DFT results

Within r2SCAN+U, monoclinic rubidium indium neptunium oxide Rb₂InNp₃O₁₂ (C2/m, monoclinic) is found to have an E_hull of 51 meV/atom and a density of 6.04 g/cm3.
Ca3P2S8 (P-3m1) was studied in r2SCAN, where its electron band mass equals 0.57 m_0.
Within r2SCAN, Gd2Au2Sn (P4/mbm) is found to have a Fermi-level DOS including spin-orbit effects of 0.39 per eV per atom.
tetragonal yttrium manganese boride YMn₂B₂ (I4/mmm, tetragonal) was studied in r2SCAN, where its d ln M/d ln V equals 1.38 and its B equals 121 GPa.